Computed values

## Pt2GaSi3 in R3m
r2SCAN results
density: 9.29 g/cm³
energy above competing phases: 1 meV/atom
cohesive energy: 5.22 eV/atom
states at Fermi level: 0.17 per eV per atom

## MgZrAs2 in P63mc, compare: mixture
RPBE against the same mixture relaxed again results
energy in RPBE above the mixture of its competing phases: 26 meV per atom

## MgAl2Te4 in No. 33
the study of doping limits (r2SCAN+rVV10, against HSE06's band edges) results
p-type doping limit above the valence-band top: 0.67 eV
n-type doping limit below the conduction-band bottom: 0.61 eV
lower doping limit: 0.61 eV

## CsBa2LaGe4 in No. 59
r2SCAN results
bulk modulus: 25 GPa